ScPt$_4$ZnGa$_2$ [P4/mmm] | r2SCAN | 450 nm reflectance: 48 % | 550 nm reflectance: 51 % | 633 nm reflectance: 53 % | 650 nm reflectance: 55 %
RbGa$_2$P$_5$O$_{16}$ [Pc] | r2SCAN | K$_0$: 55 GPa